Simulation summary

Crystal	Case	Functional	Remark	Result
(101) face of alpha-cristobalite (SiO2) bearing 4.9 fluorine atoms per square nanometer	Zr atom (bonded to 4 Cl, and to F of the surface) of intact adsorbed ZrCl4, adsorbed at an areal density of 0.61/nm²	r²SCAN+rVV10	-	minimum Zr–Cl bond length 2.32 Å; maximum bond distance r_max(Zr–Cl) 2.36 Å; length of the Zr-F bond to the substrate 2.58 Å; Δz above the uppermost heavy atom of the adsorbate-free surface 2.2 Å
clean m-HfO2(-111)	Zr atom (bonded to 4 Cl, and to 2 O of the surface) of intact adsorbed ZrCl4, adsorbed at an areal density of 0.76/nm²	r²SCAN+rVV10	partly dissociated, with a bond stretched by over 18%	minimum Zr–Cl bond length 2.35 Å; maximum bond distance r_max(Zr–Cl) 2.83 Å; distance from Zr to the nearest surface O atom 1.99 Å; maximum Zr–O bond distance to the substrate 2.11 Å; Δz above the uppermost heavy atom of the adsorbate-free surface 1.3 Å